formula  symmetry  theory  lowest optical phonon at the zone centre (negative if imaginary) [cm⁻¹]
BaLaAl2O6  Fm-3m, No. 225  HSE06  106.0